* trigonal Fe₂Al [P-3m1], (0001) slab, 10.2 Å thick: DFT-PBEsol (remark: doubtful) areal magnetocrystalline anisotropy energy density of the film (easy axis positive) -0.644 mJ/m²